Simulation summary

Calculations on BiAgTl2F6 in P21/c, monoclinic with DFT-r2SCAN yield an energy of formation of -2.0 eV per atom.
With DFT-r2SCAN, we obtain for Gd6TeO12 in R-3 an energy of formation of -3.3 eV per atom.
Calculations on ReMnNdO6 in Pna21, orthorhombic with r2SCAN+U yield an energy of formation of -2.5 eV per atom.
With DFT-HSE06, we obtain for Mg3CrS4 in I4/mcm an energy of formation of -1.4 eV per atom.